Computed values

Within r2SCAN + SOC, conduction electrons in Zn3Al2SeS5 (R3) is found to have a Seebeck coefficient at 300 K (doping 1e+18 per cm³) of -309 μV/K, a Seebeck coefficient at 300 K (doping 1e+19 per cm³) of -132 μV/K and a Seebeck coefficient at 300 K (doping 1e+20 per cm³) of -41 μV/K.
Hole carriers in KAlP4O12 (C2/m) was studied in HSE06 + SOC (remark: The holes are so heavy that they may hop rather than move in bands, which the calculation assumes), where its Seebeck coefficient at 300 K (doping 1e+18 per cm³) equals 693 μV/K, its Seebeck coefficient at 300 K (doping 1e+19 per cm³) equals 494 μV/K, its Seebeck coefficient at 300 K (doping 1e+20 per cm³) equals 296 μV/K and its Seebeck coefficient at 300 K (doping 1e+21 per cm³) equals 100 μV/K.